First-principles data

Cr₂Ti₃C₂N₃ in R3̄m by OFR2 → density of states within about 0.4 eV of the Fermi level 0.391 states/eV per atom, spin polarisation near the Fermi level 23.91 %, largest spin moment on one atom 2.383 μB
NbAu2Zn3 in P4/mmm, neutral Zn vacancy (next to 8 Au and 4 Zn), 24-atom cell by r2SCAN+SOC → density of states within about 0.4 eV of the Fermi level 0.413 states/eV per atom
Sn₆Fe₄Y, thin (001)-oriented layer, ca. 9 Å thick, in the ordered crystal's own setting, outermost Sn sites occupied by Si by PBEsol+DMFT → calculated band gap 0.00 eV
CoZrHfAs, thin (100)-oriented layer, ca. 10 Å thick, in the ordered crystal's own setting, outermost As sites occupied by P by HSEsol → magnetic moment 0.09 μB per atom
Ga₂Sr₃P₄ in C2/c by LDA (remark: doubtful: it includes the strain energy of another functional's geometry) → formation energy -0.91 eV per atom
(110) PtVHf₂ surface in P4/mmm, 9.2 Å thick film by PBEsol → magnetic moment 0.18 μB per atom
RuSe₂ (ruthenium diselenide) in C2/m, nanosheet, 1 ML by r2SCAN+D3(BJ) → ionization energy 5.38 eV
CuLuAs₂ in P4/nmm by MACE-MPA-0 (machine-learned potential) → volume 18.1 Å³ per atom
Au₃BaSi in I4mm by r2SCAN → lattice constant a 4.713 Å, lattice constant c 10.19 Å, density 11.09 g/cm³, mean distance to the nearest neighbour 2.667 Å, shortest distance between two atoms 2.465 Å
CuAg₇ in Cmmm by LDA → calculated band gap 0.00 eV
ThLa₂CaN₄ in I4/mmm by r2SCAN+D4 → hole mass (harmonic mean over directions) 0.608 m_e
Sc2CoGa, (110) film, about 9 Å thick, with Cu for the outermost Ga by r2SCAN → work function 3.47 eV